Mn<sub>3</sub>Mo<sub>2</sub>CrFe<sub>6</sub> in Immm, No. 71; DFT (PBEsol); energy relative to the composition-weighted average of Fe<sub>2</sub>CrMn and Fe<sub>2</sub>MoMn in their Fm-3m forms 7.271 meV per atom; Hill-averaged Poisson ratio 0.332; longitudinal acoustic velocity (polycrystalline average) 6.493 km s⁻¹; speed of sound (shear waves, polycrystal) 3.258 km s⁻¹; θ<sub>D</sub> from elastic constants 481.1 K